compound; space group; theory; ΔE_f [eV atom⁻¹]
strontium copper chromium arsenide (SrCuCrAs2); #119; DFT-PBEsol; -0.5